Calculated properties

According to LDA, Pt4Se3S (space group #121) (remark: doubtful: the cell and its end members may not have kept one structure) has an energy of mixing from PtS and PtSe in the P42/mmc structure of 14.60 meV/atom.